{"compound": "Sr₂ZnPBi", "space_group": "P2₁/m", "method": "r2SCAN+SOC", "remark": "doubtful", "effective mass of electrons [m_e]": 0.52}
{"compound": "GaAlSe3", "space_group": "C2/m", "method": "r2SCAN+D4", "remark": "doubtful", "effective mass of electrons [m_e]": 0.21}
{"compound": "BiSc₂SbTe₆", "space_group": "Cm", "method": "TASK", "effective mass of electrons [m_e]": 0.51}
{"compound": "Ga₂In₆TeSe₇", "space_group": "Cm", "method": "TM", "effective mass of electrons [m_e]": 0.13}